diamond cubic Si (Fd-3m), Al on Si's site next to interstitial Ni, net spin 1 μB at charge 0 and 0 μB at charge -1
functional: HISS
remark: such values missed their lab check
E_em^vert (e⁻ capture, initial q = 0): 0.30 eV
vertical optical transition energy for electron ionization at q = -1: 0.56 eV
vertical optical emission energy, defect to valence band, charge -1 before capture: 0.86 eV
vertical photoionization energy for hole emission from charge state 0: 1.13 eV

h-BN (P6_3/mmc, hexagonal), H interstitial defect, total spin moment of 0 μB in the +1 charge state and 1 μB in the 0 charge state
functional: DFT (r2SCAN)
remark: one charge is never the lowest (negative U); such energies were too low in their lab check
E_em^vert (e⁻ capture, initial q = +1): 0.54 eV
vertical optical transition energy for electron ionization at q = 0: 4.68 eV
vertical optical emission energy, defect to valence band, charge 0 before capture: 0.11 eV
vertical photoionization energy for hole emission from charge state +1: 4.25 eV

monoclinic HfO2 (P21/c), Ca on Hf's site next to a vacancy of O, on the O site with 3 Hf neighbours at a mean 2.08 Å, net spin 0 μB at charge +2 and 1 μB at charge +1, in a metastable form at charge +2
functional: DD-r2SCAN
remark: may be a broken-symmetry spin state; one charge is never the lowest (negative U); such values missed their lab check
E_em^vert (e⁻ capture, initial q = +2): 4.46 eV

ordered Hf0.5Zr0.5O2 (Pc, monoclinic), Au-on-Hf substitution, total spin moment of 0 μB in the -1 charge state and 1 μB in the -2 charge state
functional: DFT (r2SCAN)
remark: such energies were too low in their lab check
E_em^vert (e⁻ capture, initial q = -1): 1.00 eV
vertical optical transition energy for electron ionization at q = -2: 3.24 eV